Computed values

With r2SCAN+rVV10, we obtain for the reaction GeH3C4H9(g) → GeH2C4H9* + H* (dissociative adsorption) at two bonded surface atoms (bare Si and bare Si) on otherwise H-terminated Si(110) (1.25 nm² cell) (remark: this method missed its lab check on barriers) an E_a (relative to the adsorbed state) of 0.49 eV, an energy of the transition state above the separated reactants of -0.20 eV and an overall activation energy, largest rise from any state to a later one of 0.49 eV.
With rev-vdW-DF2//r2SCAN+rVV10, we obtain for the reaction PH3(g) → PH2* + H* (dissociative adsorption) at the two atoms of one dimer (bare Ge and bare Ge) on 2×1 reconstruction of the clean Si(001) surface (2.36 nm² cell) (remark: r2SCAN+rVV10 missed its lab check on barriers; the adsorbed state is at another site) an E_a (relative to the adsorbed state) of 1.10 eV.
With RPBE//r2SCAN+rVV10, we obtain for the etch step (*O)3Si(SH) + HF(g) → (*O)2SiF(SH) + *OH (HF breaking the Si-O back bond) on α-cristobalite SiO₂(101) surface with 4.9 single silanols/nm² (1.63 nm² cell) (remark: r2SCAN+rVV10 missed its lab check on barriers) a forward barrier from the adsorbed state of 1.45 eV, a ΔE_TS vs. isolated reactants of 1.13 eV, an energy barrier for the reverse reaction of -0.08 eV and an overall activation energy (maximum energy increase from any state to any subsequent state) of 1.54 eV.
Calculations on the reaction N-H* + AlMe3 → N-AlMe2* + CH4 (first ligand exchange) on beta-Si₃N₄ (0001) surface, 6.0 NH₂/nm² + 6.0 NH/nm² (1.50 nm² cell) with RPBE//r2SCAN+rVV10 (remark: r2SCAN+rVV10 missed its lab check on barriers) yield an E_a (relative to the adsorbed state) of 1.13 eV, an energy of the transition state above the separated reactants of 0.64 eV and an E_a,rev (from adsorbed products) of 1.35 eV.